wolframite-type NiMoO4 (P2/c), (001) surface, 9.7 Å film by r2SCAN (remark: not the ground state) -> E_vac − E_VBM 6.82 eV
ScBr2I (C2/m), sheet, 2L by optPBE-vdW -> E_vac − E_VBM 6.92 eV
ordered GaTe0.5S0.5, neutral S vacancy defect in a sheet, simulation box of 48 atoms by PBEsol (remark: doubtful) -> E_vac − E_VBM 4.76 eV
(10-10) K4ZnSb2 surface (R-3m), d_slab = 5.1 Å by HSE06 -> E_vac − E_VBM 2.06 eV